First-principles data

A neutral Cd vacancy (site 1 of 5) in Cd5Se2Te3 (space group Cm) (30-atom cell, from the pure elements) was studied in PBE (remark: doubtful), where its formation energy E_f equals 2.80 eV.
V(Fe)[0] in rhombohedral nickel iron antimonide (NiFeSb) (space group No. 160) (24-atom cell, from the pure elements) was studied in r2SCAN, where its formation energy E_f equals 0.01 eV.
Within PBE, v(In)[0] (site 2 of 2) in monoclinic scandium indium nitride (Sc4In3N7) (space group No. 12) (42-atom cell, from the pure elements) (remark: doubtful: it includes the strain energy of another functional's geometry) is found to have a formation energy E_f of 3.83 eV.
Within PET-OMat-S (machine-learned potential), Si(Pd)[0] in orthorhombic palladium monosilicide (32-atom cell, Si-rich) is found to have a formation energy E_f of 1.55 eV.
Within LDA, v(Ti)[0] (site 2 of 2) in orthorhombic hafnium titanium silicide (HfTi3Si8) (space group No. 38) (36-atom cell, from the pure elements) (remark: doubtful: it includes the strain energy of another functional's geometry) is found to have a formation energy E_f of 3.20 eV.
V(Al)[0] in hexagonal zirconium aluminum nitride (Zr2AlN) (space group No. 194) (32-atom cell, from the pure elements) was studied in PBEsol, where its formation energy E_f equals 3.09 eV.
Within PBEsol, v(Al)[0] (next to 4 Al and 2 Au) in monoclinic Hf4AuAgAl6 intermetallic (space group No. 12) (36-atom cell, from the pure elements) is found to have a formation energy E_f of 2.44 eV.
V(C)[0] in rhombohedral Ca2Si3C (space group No. 155) (24-atom cell, from the pure elements) was studied in LDA (remark: doubtful: it includes the strain energy of another functional's geometry), where its formation energy E_f equals -1.08 eV.
Within vdW-DF-cx, v(Ni)[0] in rhombohedral nickelous oxide (space group No. 166) (28-atom cell, O-rich) (remark: doubtful: it includes the strain energy of another functional's geometry) is found to have a formation energy E_f of -1.41 eV.
V(Nb)[0] in hexagonal niobium molybdenum aluminum carbide (NbMoAlC) (space group No. 187) (32-atom cell, from the pure elements) was studied in PET-OMat-S (machine-learned potential), where its formation energy E_f equals 3.11 eV.
Within PBE, v(N)[0] in cubic trigermanium tetranitride (space group No. 220) (28-atom cell, N-rich) is found to have a formation energy E_f of 2.22 eV.
A neutral Sn vacancy (site 2 of 2) in Sn3GeO8 (space group C2/m) (36-atom cell, from the pure elements) was studied in SevenNet-0 (machine-learned potential), where its formation energy E_f equals 11.11 eV.